Calculated properties

MS-B86bl gives the (11-20) surface plane of sodium lithium zinc telluride NaLiZnTe₂ (P3m1) (13.3-Å-thick slab) (remark: doubtful: it includes the strain energy of another functional's geometry) a surface energy per unit area of 0.17 J m⁻². N12 gives ZnAlAsS (11-20) (R3m) (9.8-Å-thick slab) (remark: doubtful: it includes the strain energy of another functional's geometry) a surface energy per unit area of 0.51 J m⁻². r2SCAN meta-GGA predicts that Nb₂CP MAX phase (11-20) (4.9-Å-thick slab) has a surface energy per unit area of 2.44 J m⁻². PET-OMat-S (machine-learned potential) predicts that the (110) surface of Ca2NbN3 (C2/c) (10.8 Å film) has a surface energy per unit area of 1.12 J m⁻². r²SCAN+rVV10 gives the (0 1 0) surface plane of Ti₄CoAl₃ intermetallic (Cm) (4.5-Å-thick slab) (remark: doubtful: it includes the strain energy of another functional's geometry) a surface energy per unit area of 1.96 J m⁻². MACE-MPA-0 (machine-learned potential) predicts that the (1 0 1) surface plane of Ti₄CuBi₂ intermetallic (I4/mcm) (4.4-Å-thick slab) has a surface energy per unit area of 1.19 J m⁻². SevenNet-l3i5 (machine-learned potential) predicts that Ga₂AsBi (1 1 0) (I-42d) (14.9-Å-thick slab) has a surface energy per unit area of 0.39 J m⁻². HSE06 hybrid DFT predicts that ordered Ga₀.₂Al₀.₈As (1 0 0) (I-4m2) (6.0-Å-thick slab) has a surface energy per unit area of 0.84 J m⁻². HSE06 hybrid DFT predicts that AsTe₂ (0001) (P-3m1) (10.9-Å-thick slab) (remark: doubtful: it includes the strain energy of another functional's geometry) has a surface energy per unit area of 0.24 J m⁻². HSE06 hybrid DFT predicts that the (10-11) surface plane of barium silicide BaSi₂ (P6/mmm) (11.6-Å-thick slab) (remark: doubtful: it includes the strain energy of another functional's geometry) has a surface energy per unit area of 0.34 J m⁻². DFT-LDA predicts that the (110) surface of Ti2FeIn (P4/mmm) (6.1 Å film) (remark: doubtful: it includes the strain energy of another functional's geometry) has a surface energy per unit area of 1.85 J m⁻². HSE06 hybrid DFT gives the (11-20) surface plane of MgSc₂Pd₄Sn intermetallic (R-3m) (4.6-Å-thick slab) (remark: doubtful: it includes the strain energy of another functional's geometry) a surface energy per unit area of 1.19 J m⁻². DFT-LDA predicts that the (100) surface of Cs2TiBr5I (I4mm) (3.8 Å film) (remark: doubtful: it includes the strain energy of another functional's geometry) has a surface energy per unit area of 0.16 J m⁻². HSE12s+SOC predicts that the (110) surface of Ta4WMo (P4/mmm) (4.5 Å film) (remark: doubtful: it includes the strain energy of another functional's geometry) has a surface energy per unit area of 2.97 J m⁻². r²SCAN+SOC gives the (1 0 0) surface plane of palladium tin germanide Pd₇SnGe₂ (I4/mmm) (8.0-Å-thick slab) (remark: doubtful: it includes the strain energy of another functional's geometry) a surface energy per unit area of 1.30 J m⁻². r²SCAN+rVV10 predicts that the (10-10) surface plane of palladium nickel telluride Pd₂NiTe₆ (P-31m) (17.9-Å-thick slab) has a surface energy per unit area of 0.79 J m⁻². r²SCAN+rVV10 predicts that the (110) surface of TaNb2W8 (C2/m) (9.3 Å film) has a surface energy per unit area of 4.27 J m⁻². DFT (PBEsol) gives the (11-20) surface plane of PdNi intermetallic (P3m1) (7.9-Å-thick slab) a surface energy per unit area of 2.02 J m⁻². HSE06 hybrid DFT predicts that ordered InAs₀.₅Sb₀.₅ (1 1 0) (Pmc2₁) (3.9-Å-thick slab) (remark: doubtful: it includes the strain energy of another functional's geometry) has a surface energy per unit area of 0.34 J m⁻². DFT (PBEsol) predicts that the (010) surface of La2MnNiO6 (P21/c) (5.4 Å film) has a surface energy per unit area of 1.25 J m⁻². r2SCAN meta-GGA gives the (1 0 0) surface plane of TiPtAuCu intermetallic (I-4m2) (11.7-Å-thick slab) a surface energy per unit area of 1.88 J m⁻². DFT (PBEsol) gives B1 AmP (1 1 0) (6.0-Å-thick slab) a surface energy per unit area of 1.43 J m⁻². r2SCAN meta-GGA gives the (11-20) surface plane of barium manganese tungsten oxide BaMnWO₆ (P312) (7.6-Å-thick slab) a surface energy per unit area of 0.95 J m⁻². r2SCAN meta-GGA gives CrGeO₄ (1 1 0) (I4₁md) (6.6-Å-thick slab) a surface energy per unit area of 1.32 J m⁻². DFT-LDA predicts that the (1 1 0) surface plane of ZrAg₂In intermetallic (Fm-3m) (7.1-Å-thick slab) (remark: doubtful: it includes the strain energy of another functional's geometry) has a surface energy per unit area of 1.49 J m⁻². r2SCAN meta-GGA predicts that ordered W₀.₁Mo₀.₉ (1 1 0) (P4/mmm) (4.4-Å-thick slab) has a surface energy per unit area of 2.94 J m⁻². DFT (PBEsol) predicts that the (1 0 1) surface plane of scandium germanide Sc₂Ge (P4/nmm) (10.6-Å-thick slab) has a surface energy per unit area of 1.62 J m⁻². DFT (PBEsol) predicts that the (1 1 0) surface plane of RuPt₈ intermetallic (I4/mmm) (17.6-Å-thick slab) has a surface energy per unit area of 2.13 J m⁻². PET-OMat-S (machine-learned potential) gives the (001) surface of AgCu (P21/m) (17.9 Å film) a surface energy per unit area of 1.04 J m⁻². DFT (PBEsol) gives the (010) surface of Ga4P3Sb (Cm) (7.9 Å film) a surface energy per unit area of 0.69 J m⁻². DFT (PBEsol) gives the (1 1 0) surface plane of Zr₃Pd₂In intermetallic (P4/mmm) (8.9-Å-thick slab) a surface energy per unit area of 1.55 J m⁻². DFT-LDA gives Zr₂N₂O (1 0 0) (I4/mmm) (8.0-Å-thick slab) (remark: doubtful: it includes the strain energy of another functional's geometry) a surface energy per unit area of 1.22 J m⁻².